{"formula": "Cs1 Cu1 S2 Te1 Zr1", "sg": "Cmcm, #63", "xc": "r2SCAN+rVV10", "reflectance trough wavelength [nm]": 570, "reflectivity at the dip [%]": 31}